Sn at the coincidence interface of Al(111) with Al2-terminated α-Al2O3(0001), minimum-energy site, areal solute density 1/0.83 nm⁻², commensurate 3:1 surface cells, θ = 30°, ε(Al2O3) = 2.8%, 2.8% by DFT (r2SCAN) (remark: an idealized interface, with no sites tried inside the Al2O3; the interface's composition is only metastable) → shortest Sn-Al distance from the solute 2.72 Å, shortest Sn-O distance from the solute 3.61 Å, Voronoi volume of the Sn solute 18.3 Å³